First-principles data

DFT (r2SCAN) run on polar orthorhombic (Pca21) ZrO2 with Ca on 6.25% of the cation sites and compensating vacancies on 3.12% of the O sites, (111) film at 0% biaxial strain, one quasi-random Zr30Ca2O62 cell (remark: not checked against measurements; the polar phase is strongly distorted) finished: ⟨ε^S⟩, static relative permittivity = 32.5, out-of-plane static relative permittivity of the film, strain-clamped = 33.9, direction-averaged optical permittivity = 4.90, ε_11^S (static, a = long axis) = 23.7, ε_b at fixed strain (static) = 31.5, clamped static relative permittivity along the polar axis c = 42.2